Computed values

Crystal & Symmetry & Case & Functional & Result \\
\hline
trigonal Mo2Ta4C3 & #156 & - & v2-sregTM & electronic density of states near the Fermi level (within about 0.2 eV) 0.344 states/eV per atom \\
hexagonal AuBaP & #187 & - & DFT (LDA) & electronic density of states near the Fermi level (within about 0.2 eV) 0.147 states/eV per atom \\
2H-VS2 & - & strained +3.6% in shear between [1-100] and [0001] & r2SCAN+rVV10 & electronic density of states near the Fermi level (within about 0.2 eV) 0.180 states/eV per atom; electron spin polarization in an energy window around EF -47.88 %; largest local spin magnetic moment μ_spin 0.983 Bohr magnetons \\
Cs2RbNbOF5 & I4mm & +2% biaxial strain in the (100) plane & TM & electronic density of states near the Fermi level (within about 0.2 eV) 0.550 states/eV per atom \\